Computed values

| Compound | Space group | Case | Method | Remark | Result |
|---|---|---|---|---|---|
| TaPb2CGe2 | P3m1 | - | GGA-PBEsol | - | density of states N(E) averaged over approximately EF ± 0.2 eV 0.468 states/eV per atom |
| Hf₃NbAlSi₃ | Pm, No. 6 | - | SCAN | - | density of states N(E) averaged over approximately EF ± 0.2 eV 0.230 states/eV per atom |
| Sr₂TiRuO₆ | P4/mmm, No. 123 | +3.6% biaxial strain in the (100) plane, other dimensions held | r²SCAN | - | density of states N(E) averaged over approximately EF ± 0.2 eV 0.138 states/eV per atom; spin polarisation near the Fermi level -83.55 %; maximum spin magnetic moment on a single atom 1.442 μB; E_strained − E_unstrained 38.76 meV atom⁻¹; direction-averaged in-plane stress σip (positive for tension) 13.41 GPa |
| GdPtHgMg | F4̄3m, No. 216 | at 3 GPa | GGA-PBEsol | - | density of states N(E) averaged over approximately EF ± 0.2 eV 0.593 states/eV per atom; spin polarisation near the Fermi level -4.38 %; maximum spin magnetic moment on a single atom 6.981 μB |
| InGaNSb | Pmc2₁, No. 26 | -1% uniaxial strain along [001] | GGA-PBEsol | - | density of states N(E) averaged over approximately EF ± 0.2 eV 0.126 states/eV per atom; E_strained − E_unstrained 0.741 meV atom⁻¹; uniaxial stress σ (positive in tension) -1.151 GPa |
| beta-MoGe₂ | - | +3.6% shear strain between [100] and [001] | r2SCAN+rVV10 | - | density of states N(E) averaged over approximately EF ± 0.2 eV 0.165 states/eV per atom; ⟨vF⟩ 4.232 10⁵ m/s |
| Ga₃Sb₂P₅ | Cm, No. 8 | on the lattice of Ga3Al2P5 | GGA-PBE | doubtful: a control may not isolate what it is meant to, or may not be quite as described | density of states N(E) averaged over approximately EF ± 0.2 eV 0.123 states/eV per atom |
| RuCo₂Ni | Pmm2, No. 25 | - | GGA-PBE | - | density of states N(E) averaged over approximately EF ± 0.2 eV 1.234 states/eV per atom; ⟨vF⟩ 2.295 10⁵ m/s; spin polarisation near the Fermi level -7.75 %; maximum spin magnetic moment on a single atom 1.689 μB; orientationally averaged unscreened plasma frequency 4.699 eV; directionally averaged resistivity–mean free path product 7.211 10⁻¹⁶ Ω m² |